wurtzite GaN (P63mc), Li on Ga's site, charge 0, spin 1, about Cs symmetry, nucleus: Ga with 4 N at 1.89 to 1.97 Å, 3.86 Å from the atom with the most spin, mean of 2 alike by r2SCAN on HSE06 geometries -> e²qQ/h for ⁶⁹Ga -17.0 MHz, site spin magnetisation (Voronoi-cell integration) -0.002 electrons